{"compound": "trigonal In4NAs3", "space_group": "P3m1", "system": "uniaxial strain ε = +2% along [0001]", "method": "DFT-r2SCAN", "density of states N(E) averaged over approximately EF ± 0.2 eV [states/eV per atom]": 0.088, "ΔE vs. the undeformed cell [meV/atom]": 3.388, "uniaxial stress (+ tensile, − compressive) [GPa]": 2.169}